{"compound": "La8InBi5", "space_group": "I-4", "method": "r²SCAN+rVV10", "lanthanum 5d occupation number per atom": 2.1, "centroid of the occupied La 5d PDOS (EF = 0) [eV]": -1.90, "lanthanum 4f occupation number per atom": 0.1, "centroid of the occupied La 4f PDOS (EF = 0) [eV]": -1.50, "indium 5s occupation number per atom": 1.2, "centroid of the occupied In 5s PDOS (EF = 0) [eV]": -5.24}
{"compound": "In2SnSe4", "space_group": "C2/m", "method": "r²SCAN+rVV10", "⟨V_Bader⟩(In) [Å3]": 17.1, "⟨V_Bader⟩(Sn) [Å3]": 23.5, "⟨V_Bader⟩(Se) [Å3]": 32.6}